Relaxed structures from a DFT study of interstitial C near the interface of nitrided SiO2 on 4H-SiC(11-20)

They can include metastable forms and reference structures, such as a clean host or a free molecule. Learned potentials proposed many of the starting structures, and made any amorphous part.

A periodic cell (C69H4N12O60Si107, charge +4), relaxed in r2SCAN:
252
Lattice="10.6618 0 0 0 10.0772 0 0.2082 1.0451 27.3764" pbc="T T T"
Si 2.641 0.141 0.589
C 2.739 2.094 0.554
Si 0.967 2.828 0.636
Si 8.017 0.384 0.728
Si 6.202 7.796 0.744
C 6.305 9.662 0.694
Si 6.277 2.823 0.777
Si 4.6 5.246 0.767
Si 9.97 5.293 0.754
Si 0.965 7.801 0.789
N 1.013 9.561 0.847
N 7.869 2.124 0.905
N 0.893 4.594 0.859
N 6.233 4.579 0.883
N 4.645 7.01 0.874
N 10.017 7.067 0.877
C 0.054 2.089 2.134
C 7.221 7.134 2.137
C 3.627 9.626 2.114
C 8.971 9.664 2.136
Si 0.088 0.203 2.17
Si 5.377 0.239 2.205
C 5.361 2.117 2.24
Si 3.595 2.712 2.197
Si 8.925 2.733 2.189
C 3.601 4.61 2.213
C 8.94 4.622 2.155
Si 1.84 5.231 2.212
Si 7.171 5.242 2.203
C 1.888 7.113 2.223
Si 3.658 7.723 2.198
Si 8.984 7.768 2.184
Si 2.727 0.189 3.704
Si 8.076 0.216 3.73
C 2.707 2.087 3.724
Si 0.931 2.719 3.725
Si 9.835 5.248 3.745
C 9.843 7.151 3.737
Si 6.302 7.771 3.734
C 0.947 9.654 3.737
C 6.294 9.66 3.721
C 8.073 2.115 3.752
Si 6.281 2.737 3.763
C 0.948 4.612 3.752
C 6.295 4.631 3.758
Si 4.504 5.243 3.761
C 4.526 7.144 3.754
Si 0.971 7.765 3.758
Si 0.069 0.213 5.279
Si 5.401 0.214 5.267
C 0.06 2.105 5.277
C 5.391 2.108 5.287
Si 3.607 2.725 5.275
Si 8.946 2.734 5.293
C 3.615 4.614 5.29
C 8.948 4.623 5.282
Si 1.835 5.245 5.29
Si 7.171 5.257 5.291
C 1.85 7.142 5.289
C 7.184 7.15 5.269
Si 3.628 7.771 5.285
Si 8.958 7.776 5.28
C 3.622 9.658 5.26
C 8.953 9.66 5.27
C 2.724 2.109 6.821
C 8.056 2.114 6.83
Si 0.942 2.736 6.822
Si 6.272 2.741 6.824
C 0.951 4.622 6.829
C 6.284 4.628 6.827
Si 4.498 5.256 6.827
Si 9.832 5.258 6.823
C 4.51 7.15 6.827
C 9.842 7.15 6.818
Si 0.959 7.776 6.823
Si 6.289 7.78 6.809
C 0.953 9.662 6.827
C 6.283 9.665 6.809
Si 2.73 10.295 6.809
Si 8.063 10.298 6.812
C 7.175 7.156 8.347
Si 5.396 10.304 8.346
C 5.386 2.119 8.355
C 10.72 2.114 8.364
Si 3.601 2.743 8.371
Si 8.932 2.742 8.375
C 3.615 4.63 8.365
C 8.947 4.628 8.365
Si 1.827 5.261 8.368
Si 7.16 5.266 8.364
C 1.844 7.153 8.358
Si 3.624 7.783 8.367
Si 8.955 7.783 8.357
C 3.613 9.67 8.361
C 8.948 9.668 8.356
Si 0.067 10.3 8.371
C 2.716 2.121 9.918
C 8.047 2.122 9.916
Si 0.924 2.743 9.916
Si 6.258 2.752 9.899
C 0.945 4.629 9.905
C 6.28 4.638 9.902
Si 4.491 5.271 9.908
Si 9.816 5.263 9.912
C 4.512 7.163 9.911
C 9.842 7.155 9.891
Si 0.964 7.785 9.904
Si 6.296 7.792 9.891
C 0.948 9.671 9.927
C 6.279 9.676 9.881
Si 2.73 10.305 9.913
Si 8.063 10.307 9.903
C 5.381 2.14 11.426
C 3.62 4.648 11.443
Si 1.824 5.262 11.449
C 1.851 7.162 11.424
C 7.181 7.171 11.42
Si 8.973 7.794 11.44
C 8.944 9.682 11.44
Si 5.403 10.318 11.422
C 10.706 2.122 11.45
Si 8.911 2.739 11.48
Si 3.582 2.758 11.475
C 8.93 4.631 11.458
Si 7.143 5.279 11.453
Si 3.638 7.794 11.466
C 3.608 9.687 11.465
Si 10.725 10.304 11.489
C 2.665 2.143 13.049
Si 0.883 2.721 13.033
Si 6.242 2.772 12.996
C 0.934 4.624 12.992
C 6.266 4.659 13.022
Si 4.476 5.29 13.018
Si 9.834 5.278 12.985
C 4.553 7.169 13.024
C 9.892 7.165 12.964
Si 1.001 7.791 13
Si 6.323 7.797 12.992
C 6.292 9.688 12.953
Si 2.71 10.338 13.024
Si 8.067 10.299 13.024
C 8.017 2.123 13.051
C 0.948 9.675 13.085
N 2.022 7.108 14.249
N 10.566 2.006 14.33
N 5.214 2.143 14.259
N 3.484 4.626 14.317
N 7.329 7.136 14.279
N 9.016 9.574 14.339
Si 1.878 5.375 14.442
Si 5.353 10.46 14.39
Si 3.637 2.875 14.501
Si 7.237 5.376 14.488
Si 3.597 7.824 14.507
Si 8.935 7.816 14.465
C 3.654 9.69 14.496
Si 8.984 2.767 14.566
C 8.996 4.669 14.566
Si 10.601 10.336 14.583
H 3.156 10.04 15.412
O 6.383 10.14 15.575
O 0.91 5.158 15.745
H 8.399 2.257 15.823
O 6.447 4.923 15.812
O 9.65 7.117 15.761
O 4.207 7.319 15.912
O 3.133 2.533 16.017
Si 9.974 5.505 15.951
O 0.431 9.899 16.08
O 4.152 4.701 17.123
Si 5.736 5.059 17.246
Si 6.418 10.051 17.166
Si 3.321 3.352 17.434
O 9.517 5.077 17.437
Si 4.667 7.609 17.439
O 5.175 9.13 17.607
O 7.822 9.415 17.581
Si 0.535 10.014 17.713
O 6.389 1.443 17.778
O 5.863 6.575 17.772
O 0.376 1.493 18.084
O 1.881 3.629 18.08
O 1.972 9.479 18.212
O 6.403 4.017 18.272
O 4.198 2.535 18.532
O 3.445 7.37 18.465
O 10.107 9.194 18.603
Si 5.807 2.588 18.727
Si 0.924 2.697 18.993
Si 9.86 5.052 19.018
Si 8.55 9.346 19.013
O 0.419 6.084 19.328
Si 2.752 8.566 19.296
O 10.31 3.568 19.469
O 7.902 8.075 19.771
O 8.616 5.53 19.961
O 3.939 9.423 19.986
O 8.27 10.633 19.976
O 1.799 2.162 20.243
O 6.273 2.348 20.243
O 1.794 7.984 20.472
Si 0.673 6.865 20.722
Si 8.452 6.941 20.755
Si 7.184 1.234 20.969
O 9.915 7.463 21.254
Si 4.537 9.838 21.41
O 6.132 10.164 21.48
Si 2.342 1.859 21.707
O 3.747 1.089 21.85
O 1.075 5.812 21.911
O 7.477 6.781 22.046
O 8 2.017 22.158
O 1.181 0.967 22.435
O 4.184 8.596 22.417
O 2.597 3.195 22.601
O 9.765 4.092 22.587
Si 8.366 3.345 22.994
O 7.108 4.373 23.008
Si 0.241 5.147 23.109
Si 6.846 5.939 23.26
O 5.29 6.37 23.511
Si 4.766 7.893 23.717
O 10.107 6.282 23.983
O 6.183 8.704 23.977
Si 0.991 10.882 24.015
Si 2.316 3.403 24.174
O 1.236 4.595 24.25
O 10.063 10.782 24.336
O 8.61 2.919 24.57
O 1.762 9.579 24.561
O 7.611 6.329 24.701
O 1.601 2.081 24.794
O 7.539 10.643 24.898
Si 8.902 1.46 25.149
O 3.615 3.701 25.074
O 3.91 8.222 25.056
Si 9.117 6.414 25.19
Si 6.891 9.273 25.219
O 9.426 8.233 25.399
Si 2.777 9.167 25.749
C 10.113 8.954 26.026
Si 4.058 3.956 26.602
O 6.97 8.469 26.561
O 3.381 10.459 26.584
O 9.118 1.294 26.728
O 9.489 5.971 26.658
O 5.614 3.436 26.82
H 0.422 3.573 26.779
O 4.13 5.586 26.831
O 1.899 8.304 26.804
H 5.938 11.087 27.213

A periodic cell (C69H4N12O60Si107, charge +4), relaxed in r2SCAN:
252
Lattice="10.6618 0 0 0 10.0772 0 0.2082 1.0451 27.3764" pbc="T T T"
Si 2.656 0.181 0.629
C 2.729 2.127 0.586
Si 0.961 2.881 0.648
Si 9.979 5.4 0.716
Si 6.22 7.809 0.729
C 6.312 9.679 0.699
Si 8.013 0.393 0.77
Si 6.27 2.844 0.769
N 0.89 4.649 0.846
Si 4.596 5.268 0.755
Si 0.958 7.854 0.77
N 1.02 9.614 0.845
N 7.87 2.141 0.886
N 6.228 4.599 0.875
N 4.646 7.034 0.869
N 10.024 7.153 0.882
C 0.052 2.13 2.136
C 8.945 4.667 2.117
C 7.223 7.166 2.148
C 3.634 9.656 2.139
Si 0.093 0.244 2.175
Si 5.384 0.262 2.209
C 5.362 2.143 2.239
Si 3.596 2.745 2.211
Si 8.926 2.776 2.174
C 3.599 4.642 2.21
Si 1.838 5.274 2.202
Si 7.172 5.276 2.191
C 1.894 7.154 2.206
Si 3.666 7.75 2.198
Si 8.996 7.801 2.185
C 8.978 9.699 2.162
Si 2.733 0.219 3.717
Si 8.081 0.251 3.741
C 2.707 2.118 3.733
C 8.075 2.152 3.744
Si 0.932 2.755 3.727
C 0.949 4.647 3.745
Si 9.835 5.283 3.729
C 9.846 7.183 3.744
Si 0.973 7.796 3.75
Si 6.31 7.799 3.733
C 0.952 9.687 3.74
C 6.3 9.69 3.729
Si 6.282 2.768 3.76
C 6.297 4.66 3.752
Si 4.506 5.274 3.757
C 4.532 7.173 3.756
Si 0.073 0.242 5.281
Si 5.405 0.241 5.271
C 0.061 2.135 5.277
C 5.393 2.135 5.287
Si 3.608 2.754 5.279
Si 8.946 2.765 5.288
C 3.617 4.643 5.288
C 8.951 4.652 5.272
Si 1.835 5.275 5.285
Si 7.171 5.285 5.286
C 1.853 7.171 5.285
C 7.187 7.177 5.273
Si 3.633 7.798 5.286
Si 8.962 7.803 5.283
C 3.626 9.685 5.269
C 8.957 9.69 5.278
C 2.726 2.134 6.825
C 8.059 2.139 6.829
Si 0.942 2.762 6.822
Si 6.273 2.766 6.824
C 0.953 4.648 6.826
C 6.286 4.652 6.825
Si 4.499 5.281 6.827
Si 9.832 5.284 6.818
C 4.513 7.174 6.829
C 9.845 7.175 6.821
Si 0.962 7.801 6.822
Si 6.292 7.804 6.812
C 0.955 9.687 6.83
C 6.286 9.69 6.814
Si 2.734 10.32 6.815
Si 8.066 10.324 6.818
C 5.389 2.14 8.357
C 10.722 2.136 8.365
Si 3.602 2.765 8.374
Si 8.933 2.764 8.374
C 8.949 4.65 8.362
C 3.617 4.651 8.366
Si 1.828 5.283 8.367
Si 7.161 5.288 8.364
C 1.846 7.174 8.359
C 7.177 7.178 8.35
Si 3.627 7.805 8.37
Si 8.958 7.804 8.361
C 3.616 9.691 8.366
C 8.95 9.69 8.36
Si 0.07 10.322 8.375
Si 5.399 10.326 8.351
C 2.718 2.14 9.921
C 8.049 2.141 9.917
Si 0.926 2.761 9.918
Si 6.26 2.771 9.901
C 0.947 4.648 9.905
C 6.282 4.657 9.903
Si 4.493 5.289 9.91
Si 9.818 5.281 9.912
C 4.514 7.181 9.913
C 9.844 7.174 9.894
Si 0.966 7.803 9.906
Si 6.298 7.81 9.895
C 0.95 9.689 9.931
C 6.282 9.694 9.885
Si 2.733 10.324 9.919
Si 8.066 10.326 9.908
C 5.384 2.156 11.43
C 3.622 4.663 11.445
Si 1.826 5.276 11.45
C 1.853 7.178 11.426
C 7.183 7.186 11.424
Si 8.974 7.809 11.444
C 8.946 9.697 11.445
Si 5.405 10.333 11.427
C 10.708 2.137 11.453
Si 3.584 2.773 11.477
Si 8.914 2.754 11.481
C 8.931 4.647 11.456
Si 7.145 5.294 11.455
Si 3.64 7.808 11.469
C 3.611 9.702 11.469
Si 10.727 10.319 11.494
Si 0.886 2.731 13.036
Si 6.246 2.782 12.999
C 0.935 4.635 12.993
C 6.268 4.671 13.024
Si 4.478 5.3 13.02
Si 9.836 5.29 12.983
C 4.555 7.18 13.027
C 9.892 7.177 12.967
Si 1.001 7.801 13.001
Si 6.324 7.809 12.996
C 6.295 9.701 12.959
Si 2.711 10.349 13.028
Si 8.07 10.31 13.028
C 8.02 2.135 13.052
C 2.668 2.155 13.051
C 0.95 9.686 13.088
N 10.57 2.013 14.337
N 5.219 2.152 14.265
N 3.488 4.634 14.322
N 2.021 7.116 14.251
N 7.329 7.147 14.284
N 9.016 9.584 14.347
Si 1.882 5.382 14.441
Si 5.352 10.468 14.394
Si 3.64 2.883 14.5
Si 7.236 5.387 14.49
Si 3.595 7.832 14.507
Si 8.937 7.824 14.468
C 3.654 9.698 14.5
Si 8.987 2.775 14.565
C 8.995 4.677 14.562
Si 10.603 10.341 14.587
H 3.155 10.05 15.414
O 6.367 10.132 15.588
O 0.915 5.162 15.747
H 8.399 2.267 15.822
O 6.439 4.939 15.815
O 9.651 7.121 15.764
Si 9.977 5.508 15.941
O 4.196 7.315 15.914
O 3.131 2.526 16.013
O 0.434 9.886 16.085
O 4.14 4.683 17.139
Si 5.723 5.053 17.247
Si 6.398 10.02 17.175
Si 3.322 3.323 17.438
O 9.517 5.06 17.422
Si 4.639 7.6 17.445
O 5.134 9.126 17.621
O 7.779 9.33 17.585
Si 0.513 9.981 17.72
O 6.415 1.409 17.802
O 5.833 6.566 17.79
O 0.328 1.457 18.097
O 1.883 3.572 18.103
O 6.402 4 18.258
O 1.956 9.487 18.256
O 4.208 2.501 18.527
O 3.408 7.358 18.462
O 10.08 9.142 18.592
Si 5.817 2.571 18.722
Si 0.897 2.656 18.995
Si 9.854 5.026 19
Si 8.52 9.274 19.009
O 0.41 6.059 19.321
Si 2.737 8.547 19.319
O 10.297 3.544 19.462
O 7.874 8.021 19.806
O 8.602 5.482 19.937
O 8.234 10.57 19.959
O 3.939 9.347 20.051
O 6.287 2.345 20.243
O 1.732 2.104 20.274
O 1.763 7.973 20.485
Si 0.659 6.835 20.717
Si 8.429 6.868 20.765
Si 7.171 1.198 20.95
O 9.891 7.407 21.258
Si 4.517 9.788 21.477
O 6.097 10.181 21.512
Si 2.254 1.789 21.735
O 3.637 0.997 21.903
O 1.09 5.785 21.898
O 8.054 1.941 22.12
O 7.478 6.632 22.061
O 1.05 0.905 22.473
O 9.774 4.082 22.525
O 4.264 8.568 22.528
O 2.482 3.092 22.679
Si 8.43 3.266 22.947
O 7.133 4.233 23.079
Si 0.215 5.158 23.087
Si 6.839 5.812 23.294
O 5.296 6.288 23.543
Si 4.903 7.855 23.804
O 10.047 6.297 23.897
O 6.379 8.545 24
Si 1.125 10.79 24.046
Si 2.184 3.376 24.238
O 1.171 4.614 24.268
O 8.871 2.725 24.462
O 2.133 9.678 24.505
C 10.125 8.93 24.557
O 10.1 10.304 24.556
O 7.588 6.171 24.736
O 1.329 2.086 24.835
O 8.956 8.404 24.931
O 7.502 10.597 24.94
O 3.491 3.616 25.135
Si 9.086 6.529 25.113
Si 8.822 1.368 25.247
O 4.089 8.21 25.172
Si 7.265 9.037 25.183
Si 2.956 9.183 25.818
Si 4.03 3.958 26.625
O 9.544 6.194 26.58
O 7.042 8.426 26.617
O 3.461 10.509 26.651
O 9.165 1.252 26.778
O 5.596 3.453 26.813
H 0.421 3.622 26.788
O 4.117 5.592 26.822
O 1.887 8.413 26.755
H 5.966 11.092 27.202

A periodic cell (C69H4N12O60Si107), relaxed in r2SCAN:
252
Lattice="10.6618 0 0 0 10.0772 0 0.2082 1.0451 27.3764" pbc="T T T"
Si 2.626 0.18 0.603
C 2.704 2.138 0.587
Si 0.931 2.893 0.647
Si 8.009 0.455 0.741
Si 9.951 5.414 0.71
Si 6.195 7.83 0.72
Si 0.926 7.862 0.748
C 6.302 9.705 0.701
Si 6.238 2.875 0.802
Si 4.566 5.297 0.77
N 6.191 4.628 0.9
N 0.865 4.659 0.861
N 4.617 7.053 0.899
N 10.005 7.153 0.927
N 0.997 9.622 0.85
N 7.813 2.196 0.964
C 0.024 2.145 2.143
C 8.922 4.69 2.133
C 3.611 9.67 2.13
Si 0.064 0.255 2.172
Si 5.367 0.277 2.204
Si 3.563 2.757 2.217
Si 8.895 2.803 2.199
C 3.569 4.657 2.221
Si 1.808 5.293 2.21
Si 7.149 5.301 2.202
C 1.861 7.172 2.217
C 7.197 7.188 2.158
Si 3.634 7.766 2.207
Si 8.971 7.824 2.195
C 8.95 9.723 2.168
C 5.324 2.16 2.261
Si 2.71 0.232 3.716
Si 8.062 0.265 3.746
C 2.679 2.132 3.74
Si 0.905 2.767 3.731
Si 9.812 5.304 3.737
Si 6.288 7.815 3.739
C 0.93 9.703 3.744
C 6.278 9.706 3.735
C 8.053 2.168 3.771
Si 6.259 2.78 3.773
C 0.924 4.661 3.755
C 6.274 4.675 3.764
Si 4.484 5.288 3.764
C 4.508 7.189 3.766
C 9.821 7.203 3.762
Si 0.949 7.81 3.755
Si 0.053 0.253 5.288
Si 5.386 0.253 5.279
C 0.04 2.147 5.286
C 5.371 2.148 5.299
Si 3.59 2.764 5.284
Si 8.929 2.776 5.304
C 3.595 4.654 5.294
C 8.93 4.666 5.282
Si 1.818 5.287 5.29
Si 7.155 5.297 5.295
C 1.833 7.184 5.291
C 7.167 7.191 5.281
Si 3.612 7.809 5.293
Si 8.942 7.816 5.296
C 3.606 9.698 5.269
C 8.937 9.703 5.288
C 2.709 2.145 6.829
C 8.04 2.15 6.841
Si 0.933 2.769 6.825
Si 6.263 2.773 6.832
C 0.935 4.658 6.83
C 6.267 4.662 6.832
Si 4.489 5.289 6.83
Si 9.823 5.293 6.824
C 4.497 7.185 6.832
C 9.83 7.187 6.83
Si 0.944 7.809 6.826
Si 6.273 7.811 6.819
C 0.941 9.697 6.832
C 6.271 9.699 6.819
Si 2.716 10.328 6.82
Si 8.048 10.332 6.828
C 5.375 2.147 8.364
C 10.709 2.143 8.367
Si 3.599 2.769 8.371
Si 8.932 2.768 8.377
C 3.602 4.658 8.367
C 8.934 4.657 8.365
Si 1.825 5.288 8.364
Si 7.159 5.292 8.365
C 1.835 7.183 8.359
C 7.166 7.185 8.352
Si 3.61 7.809 8.369
Si 8.942 7.808 8.363
C 3.605 9.698 8.364
C 8.94 9.697 8.367
Si 5.383 10.33 8.356
Si 10.716 10.327 8.377
C 2.709 2.143 9.918
C 8.04 2.143 9.919
Si 0.929 2.761 9.909
Si 6.263 2.771 9.898
C 0.936 4.651 9.901
C 6.27 4.66 9.903
Si 4.496 5.289 9.901
Si 9.821 5.283 9.904
C 4.507 7.186 9.908
C 9.837 7.178 9.895
Si 0.953 7.802 9.896
Si 6.284 7.809 9.89
C 0.945 9.692 9.928
C 6.276 9.697 9.886
Si 2.721 10.324 9.914
Si 8.053 10.327 9.907
C 10.703 2.135 11.448
C 5.381 2.154 11.429
C 3.618 4.663 11.438
Si 1.832 5.274 11.432
Si 7.15 5.292 11.441
C 1.848 7.181 11.419
C 7.177 7.188 11.42
Si 8.964 7.805 11.431
C 8.94 9.697 11.448
Si 5.398 10.329 11.419
Si 3.592 2.771 11.459
Si 8.919 2.752 11.469
C 8.923 4.647 11.45
Si 3.63 7.805 11.453
C 3.61 9.702 11.46
Si 10.717 10.314 11.481
C 2.667 2.148 13.04
C 8.02 2.13 13.047
Si 0.891 2.725 13.015
Si 6.252 2.774 12.985
C 0.932 4.629 12.978
C 6.267 4.664 13.02
Si 4.483 5.294 13
Si 9.845 5.287 12.96
C 4.554 7.177 13.021
C 9.889 7.175 12.963
Si 0.996 7.793 12.977
Si 6.32 7.802 12.98
C 6.294 9.696 12.957
Si 2.706 10.34 13.01
Si 8.071 10.302 13.017
C 0.951 9.681 13.083
N 2.015 7.109 14.242
N 10.577 2.007 14.332
N 5.228 2.142 14.263
N 3.494 4.627 14.314
N 7.324 7.14 14.281
Si 1.885 5.373 14.411
Si 8.937 7.819 14.444
N 9.011 9.582 14.356
Si 5.349 10.455 14.378
Si 8.993 2.768 14.542
Si 3.646 2.874 14.466
C 9.001 4.67 14.546
Si 7.244 5.381 14.467
Si 3.59 7.824 14.486
C 3.65 9.689 14.488
Si 10.601 10.331 14.57
H 3.141 10.046 15.394
O 6.347 10.096 15.588
O 0.923 5.155 15.729
H 8.413 2.276 15.811
O 6.473 4.92 15.812
O 9.644 7.108 15.755
Si 9.983 5.497 15.915
O 4.176 7.315 15.916
O 3.144 2.512 15.988
O 0.445 9.893 16.087
O 4.164 4.671 17.124
Si 5.747 5.034 17.232
Si 6.397 9.99 17.169
Si 3.342 3.31 17.402
O 9.551 5.032 17.405
Si 4.639 7.578 17.439
O 5.133 9.104 17.637
O 7.766 9.288 17.596
Si 0.538 9.946 17.721
O 6.429 1.39 17.772
O 5.847 6.551 17.77
O 1.901 3.572 18.055
O 0.415 1.414 18.152
O 6.41 3.978 18.254
O 1.96 9.397 18.264
O 4.226 2.481 18.489
O 3.438 7.307 18.485
O 10.082 9.112 18.566
Si 5.833 2.539 18.709
Si 0.973 2.65 19.008
Si 9.886 4.991 18.983
Si 8.529 9.243 19.014
O 0.442 6.016 19.32
O 10.342 3.511 19.448
Si 2.746 8.483 19.351
O 7.898 7.989 19.818
O 8.62 5.451 19.889
O 8.278 10.564 19.927
O 3.933 9.303 20.075
O 6.294 2.287 20.22
O 1.893 2.188 20.251
O 1.782 7.887 20.51
Si 0.666 6.755 20.748
Si 8.433 6.807 20.77
Si 7.223 1.179 20.954
O 9.897 7.344 21.25
O 6.188 10.089 21.446
Si 4.595 9.758 21.473
Si 2.436 1.821 21.71
O 3.856 1.072 21.817
O 1.061 5.687 21.909
O 7.463 6.514 22.025
O 8.071 1.954 22.089
O 1.302 0.855 22.353
O 4.304 8.558 22.529
O 2.636 3.127 22.649
O 9.691 4.12 22.679
Si 8.414 3.165 23.121
O 7.089 4.141 23.158
Si 0.2 5.144 23.174
Si 6.872 5.739 23.332
O 5.328 6.26 23.571
Si 4.934 7.837 23.828
Si 1.081 10.709 23.933
O 10.227 6.403 23.97
O 6.389 8.507 24.013
O 10.142 10.44 24.095
Si 2.254 3.32 24.211
O 1.204 4.531 24.271
O 8.845 2.522 24.527
O 2.045 9.548 24.457
O 1.495 1.984 24.734
O 7.715 6.112 24.684
O 8.869 8.358 24.962
O 7.426 10.581 25.042
O 3.531 3.636 25.136
Si 9.154 6.688 25.106
O 4.063 8.196 25.159
Si 7.308 9 25.198
Si 8.982 1.037 25.286
C 9.866 9.421 25.529
Si 2.894 9.162 25.776
Si 4.015 3.978 26.638
O 9.55 6.216 26.58
O 6.935 8.386 26.628
O 3.394 10.512 26.606
O 9.171 1.54 26.823
O 5.575 3.482 26.846
H 0.405 3.633 26.783
O 4.091 5.613 26.838
O 1.947 8.366 26.814
H 5.969 11.105 27.192
